First-principles data

Compound; Functional; Energy change from the start [eV]
Si: silicon with 3 B added and 1 Si removed, in charge state −1, structure 49ca21; PBEsol; -0.89
HfO2: polar orthorhombic HfO2 with 1 C, 1 Ti and 1 H added, and 1 Hf removed, in charge state +1, structure 0cb4e2; PBEsol; -1.87